Simulation summary

compound  space group  case  theory  γ_surf [J/m²]
(11-20)-oriented CoNi5 surface  P-6m2, No. 187  4.9-Å-thick slab  DFT (PBEsol)  2.78
(101)-oriented B2Fe2Gd surface  I4/mmm, No. 139  6.7-Å-thick slab  SevenNet-0 (machine-learned potential)  1.85